## Mo₃Se₅S, two-dimensional (2D) nanosheet
WC results
remark: doubtful
ionization energy: 5.57 eV

## β-Si₃N₄ (P6₃/m, #176), (0001) facet, 7.3 Å film
HSE06@PBE results
calculated band gap E_g: 3.36 eV
measured: bulk Si3N4 (amorphous): band gap = 5.0 eV (stoichiometric)

## C14 Laves phase KAu₂ (P6₃/mmc, #194), (101̄0) facet, 10.0 Å film
DFT-PBE results
remark: doubtful
average DOS within approximately ±0.2 eV of the Fermi level: 0.263 states/eV per atom

## ordered Hf₀.₅Zr₀.₅O₂ (Pmmn, #59), (100) facet, 3.6 Å film
DFT-PBEsol results
conduction band minimum below the vacuum level: 2.51 eV